Simulation summary

| Crystal | Space group | System | Functional | Remark | Result | experiment |
|---|---|---|---|---|---|---|
| Mn3IrAl3Sn | No. 187 | - | r2SCAN | - | near-Fermi-level density of states (DOS, window half-width ≈ 0.2 eV) 0.743 states/eV per atom; spin polarization P close to the Fermi level -47.83 %; maximum local spin moment 3.317 Bohr magnetons | - |
| In4N3Sb | P3m1 | - | PBE | - | near-Fermi-level density of states (DOS, window half-width ≈ 0.2 eV) 0.205 states/eV per atom | - |
| NbGaC2 | No. 164 | - | PET-OMAD-S (machine-learned potential) | - | volume per atom 12.7 Å3/atom | - |
| Hf4C3N | Pm-3m | - | r2SCAN | - | volume per atom 12.3 Å3/atom | - |
| In3Al3N2As4 | No. 156 | - | revPBE+D3(BJ) | - | E_f -0.09 eV atom⁻¹ | - |
| H4NBr | No. 215 | - | revPBE | - | E_f -0.56 eV atom⁻¹ | H4NBr (solid, Pm-3m): formation enthalpy -64.61 kcal/mol, or -0.467 eV/atom (298 K) |
| AgNa3O2 | No. 166 | - | PBE+U+D3(BJ) | doubtful | hole effective mass (harmonic mean over directions) 2.935 mₑ | - |
| cubic YH3 | - | under biaxial strain of +2.4% in the (001) plane, other dimensions fixed | AM05 | doubtful | near-Fermi-level density of states (DOS, window half-width ≈ 0.2 eV) 0.092 states/eV per atom | - |